DFT results

compound	space group	method	remark	excess enthalpy over a mechanical mixture of P3m1 Pd3AgCu4In4 and P3m1 Pd3AgAu4In4 [meV atom⁻¹]
Pd3AgCu3AuIn4	No. 156	DFT (PBEsol)	doubtful: the cell and its end members may not have kept one structure	-6.387